Calculated properties

crystal & symmetry & case & method & remark & result \\
\hline
single Ta adatom at a triangular-microfacet step edge (B step) on the (111) face of Rh & - & - & RPBE & the same calculation in r2SCAN+rVV10 missed its lab check on metal adatoms; the adatom is metastable, as it's lower once it enters or rearranges the surface & adsorption energy at the step foot, relative to the free atom (negative = bound) -8.078 eV \\
CoCl2 (10-14) & - & ligand transfer Cl* + H(Me2amd) → Me2amd* + HCl (Me2amd = N,N'-dimethylacetamidinate), which hands Me2amd to a top Co atom (originally bonded to 5 Cl), surface unit cell of 1.49 nm² & RPBE//r2SCAN+rVV10 & not checked against measurements & adsorption energy of the unreacted molecule (negative = exothermic) -0.46 eV; energy of reaction from the isolated reactants to the adsorbed products, without desorption 1.29 eV; ΔE_rxn (separated reactants → separated products, lowest-energy surface configuration found) 0.75 eV \\
H-Ge(110) surface with each top Ge atom singly terminated & - & etch step F2(g) → 2 F (together on the site's own Ge), with the surface's Ge-Ge (the named bond) and Ge-F parted, and Ge-F formed (the first reaction of F2 near the Ge-Ge back bond of (*Ge)(*GeH)2GeF), 1.36 nm² supercell & r2SCAN+rVV10 & - & outward supercell dipole with surface-bound products minus that of the starting surface -0.38 e Å \\
copper interstitial close to the SiO2/Si3N4 interface & - & 0.5 Å into the amorphous SiO2 from interface 2, bonded to 2 N + 2 O at charge +2, bonded to 1 N + 1 O + 2 Si at charge -1 & HISS & one site in one model; one charge is only metastable; its depth differs with its charge; the same calculation in HSE06 missed its lab check & (+2/+1) charge transition level above the VBM of amorphous Si3N4 -0.09 eV \\
Si–N bond cleavage by aqueous OH⁻ in the silicon nitride cluster model Si(OH)3-NHSiH3 & - & 4 added explicit waters, c(etchant) = 1 mol/L, associative path instead of the lowest path located & r2SCAN-D4/SMD//B3LYP-D4 & this method missed its lab check; ωB97M-V's Si-N barriers are far below those from measured etch rates & largest free energy barrier at 25 °C measured from the reactants or any preceding minimum 61.5 kJ/mol \\
I-covered Ir(100) at a coverage of 6.8 I atoms/nm², starting from the clean surface & - & surface unit cell of 1.18 nm² & r2SCAN+rVV10 & from a provisional projection & I-Ir ICOHP (avg.), added I attached to 2 Ir -2.17 eV; ICOBI_avg (I–Ir) for added I with 2 I–Ir bonds 0.39 \\
HF-induced Si–H bond breaking in the silicon model cluster Si(SiH3)3–H in water & - & 1 M etchant, 4 more waters treated explicitly, associative channel & DLPNO-CCSD(T)/CBS//B3LYP-D4 plus ωB97M-V/SMD solvation & this method missed its lab check & largest free energy barrier at 25 °C measured from the reactants or any preceding minimum 106.6 kJ/mol; log10 of the Eyring rate constant per bond (s⁻¹) at 25 °C and 1 M etchant -5.9 \\
gaseous Cu(nacnac)(SMe2) & - & name: (dimethyl sulfide)(N,N'-dimethyl-2,4-pentanediiminato)copper & B2GP-PLYP-D3(BJ)//ωB97X-D3(BJ) & not checked against measurements; the ion is at best metastable & vertical detachment energy of the anion (weakly bound fragments) 0.25 eV \\
HfO2 (hafnia) & Pca2_1 & N_O center, O site with Hf coordination number 4 and average bond distance 2.18 Å, supercell moment 0 μB for charge +5, 1 μB for charge +4, metastable atomic arrangement for charge +5 & r2SCAN & it has rearranged away from the named sites; one charge is never the lowest (negative U); an unsure charge correction; one charge would lose its carrier to a band; a lower structure may be missing; such energies were too low in their lab check & classical (Franck-Condon) emission energy for radiative electron capture at charge +5 4.25 eV; E_opt (vertical), hole photoionization to the valence band from charge +5 0.69 eV \\
F in-diffusion at Si-terminated TaSi2(10-12) & - & F_ads → F_sub for the weakest-bound of 5 adatoms per cell (4.9 atoms nm⁻²), minimum-energy sites, subsurface site taken within the first 2.15 Å, coadsorbates staying on the surface & r2SCAN+rVV10 on rescaled rev-vdW-DF2 geometries & not checked against measurements & overall classical barrier height (ZPE excluded) 3.82 eV \\
amorphous In-Ga-Zn-O (In:Ga:Zn = 2:3:1) & - & O atom (bonded to 2 In and 1 Ga; 3.24 Å from the defect) at an O vacancy holding one H (charge -1; as H on metal; the missing O was bonded to 2 In and 2 Ga; nearest metals In at 1.6 Å, In at 2.1 Å, Ga at 2.2 Å, Ga at 2.3 Å and Zn at 3.4 Å) & HSE06 on r2SCAN geometries & such values missed their lab check; a learned potential made the glass; metals trap two of the electrons, and in HSE06 such forms are almost never as stable as charge +1 & C_Q(¹⁷O) 6.98 MHz \\
N vacancy with added H and F near the interface of Si3N4 on the polar faces of GaN & - & 1.2 Å into amorphous Si3N4 from interface 1 (Ga face, (0001), of GaN) & TASK & one site in one model; one charge is only metastable; the same calculation in HSE06 missed its lab check & defect transition level (+1/0) above EV of GaN 4.45 eV; defect transition level (+1/-1) above EV of GaN 3.32 eV \\
orthorhombic HfO2 (Pbcn, nonpolar) with cation substitution levels of 12.5% Y and 6.25% Ti and a compensating O-site vacancy fraction of 3.12% & - & no applied stress, one SQS realization with cell contents Hf26Y4Ti2O62 & PBEsol & not checked against measurements & shortest axis of the pseudocubic unit cell 4.998 Å; intermediate pseudocubic lattice parameter 5.209 Å; longest pseudocubic lattice parameter 5.662 Å \\
OH-terminated α-cristobalite SiO2(101) bearing 4.9 single Si–OH groups per square nanometer & - & O atom (in C4H10InO3; bonded to O and In; accepting an H bond from O) of the adsorbed product of the step O-InEt2* + O3 → O-InEt(OOOEt)* (earlier: InEt3 binds at O-H and loses Et as C2H6), surface coverage 0.61 nm⁻² & r2SCAN ΔSCF on r2SCAN+rVV10 geometries & not checked against measurements; the product may have lower forms & O 1s core-level shift with respect to O bound to another O in gaseous O3 -3.97 eV; O 1s core-level shift in the initial-state approximation (referenced to O bonded to O in gas-phase O3) -1.94 eV; final-state contribution to the O 1s core-level shift relative to O bonded to O in gas-phase O3 -2.03 eV \\
acid dissociation [Zr(C2H3O2)2(OH)2(H2O)] ⇌ [Zr(C2H3O2)2(OH)3]⁻ + H⁺ in water & - & ligand, in any protonation state: acetate & LC-ωPBE-D3(BJ)/SMD//B3LYP-D4 with no outer waters and a literature proton hydration energy & the same calculation in ωB97M-V/SMD missed its lab check; the method's mean absolute error on like measurements is 4.1 log units & −log₁₀ Ka (T = 25 °C) 7.4 \\
amorphous In-Zn oxide (In:Zn = 5:1) & - & O atom (bonded to 4 In; 2.44 Å from the defect) at an O vacancy holding two H (charge 0; as two H on metals; the missing O was bonded to 3 In; nearest metals In at 2.0 Å, In at 2.3 Å, In at 2.5 Å, Zn at 2.9 Å and In at 3.4 Å) & HSE06 on r2SCAN geometries & such values missed their lab check; a learned potential made the glass & C_Q(¹⁷O) -2.01 MHz \\
c-boron nitride & - & V_N-Si_B pair, charge +1, spin 1/2, about Cs symmetry, nucleus: B with 4 N at 1.54 to 1.57 Å, 2.54 Å from the atom with the most spin, mean of 2 alike & HSE06 & in a test radical the isotropic part was over 25% off the all-electron value & isotropic component of the boron-11 hyperfine interaction 5.42 MHz; ¹¹B anisotropic hyperfine constant b (A∥ = a + 2b) 0.88 MHz \\
CuAl2 (copper dialuminide) & I4/mcm & (100) slab, C16 structure, 18.0 Å slab, relaxed in the 1×1 cell, a cut that shares one atomic plane's atoms between the two sides, with Al outermost on both sides, on one of the slab's two faces, for the Al atom 1.58 Å below the outermost atom & r2SCAN & - & outward displacement from the ideal bulk position -0.01 Å; in-plane displacement from the bulk position 0.06 Å; Bader charge 1.22 e; shortest aluminum-copper distance 2.475 Å \\
a shorted capacitor of polar (Pca21) Hf0.5Zr0.5O2 (001) between Si-ended CoSi2(001) electrodes & - & 8 cation planes thick, ordered alloy, fluorite-type CoSi2 strained to fit the film, abrupt single-domain model, polarization counted from cubic fluorite, with 1/2 N added for each outermost cation at its top interface, polarized away from the top interface & TASK on r2SCAN+rVV10 geometries & the same calculation in HSE06 missed its lab check; the electrode is strained by up to 5.1% & Φn (P pointing away from the interface) 1.44 eV; electron Schottky barrier height with polarization pointing toward the interface 1.90 eV; p-type Schottky barrier with polarisation pointing away from the interface 3.87 eV; Schottky barrier for holes ΦBp (P toward the contact) 3.41 eV \\
non-crystalline In-Ga oxide of metal composition In:Ga = 1:1 & - & Ga atom (bonded to 5 O; to 4 O without the defect; 2.28 Å from the defect) at an O vacancy (charge +2; the missing O was bonded to 1 In and 2 Ga; nearest metals Ga at 1.8 Å, Ga at 2.3 Å, In at 2.5 Å, In at 3.1 Å and In at 3.4 Å) & r2SCAN & not checked against measurements; a learned potential made the glass; without the cell's charged background, about 0.2 eV higher per unit of positive charge; with the core hole its sign may differ & Ga 1s binding energy shift without final-state effects, relative to the Ga average in the defect-free film 0.26 eV; Ga 1s binding energy shift in the initial-state approximation, relative to the same atom without the defect 0.09 eV \\
H3O⁺-mediated In–P bond hydrolysis in In(OH)2(H2O)–PH2 (InP cluster model) in aqueous solution & - & no additional explicit H2O molecules, 1 mol/L etchant, hydrolytic route & r2SCAN-D4/SMD//B3LYP-D4 & this method missed its lab check; the change with temperature is unreliable; the metal has fewer neighbors than in many solids, so may react far more easily than its film; the metal may hold too few waters; with so few waters the barrier may be far off; ωB97M-V's barriers on metals are below measured ones & log10 of the Eyring rate constant per bond (s⁻¹) at 80 °C and 1 M etchant -1.8; log10 of the Eyring rate constant per bond (s⁻¹) at 160 °C and 1 M etchant 0.6 \\
β-ZrF4(100) & - & ligand transfer F* + SiCl4 → Cl* + SiFCl3, which hands Cl to a top Zr atom (originally bonded to 6 F; already with 2 Cl in place of as many F), 1.54 nm² cell & ωB97M-V//r2SCAN+rVV10 & r2SCAN+rVV10 missed its lab check on barriers & forward activation barrier starting from the adsorbed reactant 1.60 eV; transition-state energy relative to the separated reactants 1.02 eV; reverse activation barrier relative to the adsorbed products 0.74 eV \\
bare monoclinic ZrO2(-111) & - & C atom (in CF; bonded to F, and to O and Zr of the surface) of reacted CF2 (split into CF (on O and Zr) and F (on Zr)), coverage 0.75 per nm² & r2SCAN ΔSCF on r2SCAN+rVV10 geometries & not checked against measurements; other products may be lower & C 1s XPS shift due to initial-state effects, relative to C with 2 bonded F neighbors in CF2 vapor -1.57 eV \\
amorphous In-Ga-Zn-O (In:Ga:Zn = 2:1:2) & - & interstitial H (charge -1; with two electrons trapped on metals) & r2SCAN & not checked against measurements; a learned potential made the glass; with the core hole its sign may differ; most sites may ionize in a larger cell; some sites aren't minima in HSE06; most sites include a lasting rearrangement of the glass; most sites are probably less stable than at charge +1 & 1σ of the initial-state O 1s ΔBE across 30 sites (mean over non-OH O within 4 Å of the defect, vs. the same atoms without the defect) 0.09 eV \\
thermal ALD of NiSi on Ni/Si-terminated NiSi(010) (axes b < a < c) from NiCp(NO), then SiH3Cl & - & doses: 10 Pa for 2 s then 100 Pa for 10 s, with 5 s purges & a mean-field microkinetic model on RPBE//rev-vdW-DF2 (worse than guessing on published processes) & this model missed its lab check; growth from the precursor alone may be false; the model has no sink for the precursor's carbon, so any that stays limits growth; no growth of NiSi, with solid Si3N4 favoured; that may be false, as this functional puts deposition too far uphill & net GPC (Ni, 400 °C) 0.00 atoms/nm²; net GPC (Si, 400 °C) 0.00 atoms/nm² \\
non-crystalline Ga-Zn oxide of metal composition Ga:Zn = 5:1 & - & O atom (of those within 4 Å) whose 1s level changes most at interstitial H (charge -1) & LAK on r2SCAN geometries & such values missed their lab check; a learned potential made the glass; some sites include a lasting rearrangement of the glass; most sites probably have a lower form & average absolute ¹⁷O quadrupole coupling constant C_Q for the 4 sites where O is bonded to 3 Ga and 1 Zn 3.25 MHz \\
gaseous Si(vinyl)2 & - & name: divinylsilicon & binary-encounter-Bethe (BEB) theory on Hartree-Fock orbitals with an ωB97M-V threshold & this method missed its lab check & maximum total ionisation cross section by electron impact 13.5 Å² \\
Bi at the Σ7 [-111] symmetric tilt boundary with a (321) boundary plane in bcc Mo & - & areal solute density 1/0.93 nm⁻² & r2SCAN & not checked against measurements & surface segregation energy from a substitutional site in bulk Mo, solute at its most stable site on either fracture surface (negative if bound) -4.64 eV \\
amorphous In-Zn oxide (In:Zn = 2:1) & - & Zn atom (bonded to 3 O and 1 H; to 4 O without the defect; 1.67 Å from the defect) at an O vacancy holding one H (charge -1; as H on metal; the missing O was bonded to 2 In and 2 Zn; nearest metals Zn at 2.1 Å, Zn at 2.2 Å, In at 2.5 Å, In at 2.5 Å and In at 3.2 Å) & LAK on r2SCAN geometries & such values missed their lab check; a learned potential made the glass; the structure isn't a minimum in HSE06; it may ionize in a larger cell; metals trap two of the electrons, and in HSE06 such forms are almost never as stable as charge +1; includes a lasting rearrangement of the glass & ⁶⁷Zn quadrupole coupling C_Q (eQV_zz/h) -16.1 MHz \\
reaction CoCp(CO)2* → CoCp(CO)* + CO* on Co/Si-terminated CoSi(100) precovered with 2.6 N(CH3)2 per nm² & - & 1.56 nm² surface supercell & harmonic transition-state theory on RPBE//rev-vdW-DF2 & an adsorbed state may be short-lived; no saddle, as the path falls straight to the products; may be too fast, as any rise to the separated fragments isn't counted; the reactant is unbound in this method, so this means little & log10 of the forward rate constant in s⁻¹ at 200 °C 6.7; log10 of the forward rate constant in s⁻¹ at 300 °C 7.9; log10 of the forward rate constant in s⁻¹ at 400 °C 8.7 \\
an S vacancy with added 2 H near the interface of amorphous HfO2 on monolayer WS2 & - & 1.5 Å into the monolayer WS2 from interface 1 & TASK & one site in one model; one charge is only metastable; its depth differs with its charge; the same calculation in HSE06 missed its lab check & (0/-1) charge transition level above the VBM of monolayer WS2 1.81 eV \\
aqueous [Ir(C2H3O2)(H2O)5]²⁺ & - & octahedral, singlet, ligand bound by 1 carboxyl O; ligand, in any protonation state: acetate & B3LYP-D4/C-PCM with no outer waters & - & d(Ir–O_carboxyl) 2.021 Å; shortest Ir–O(water) distance 2.050 Å; length of the longest iridium–water bond 2.093 Å \\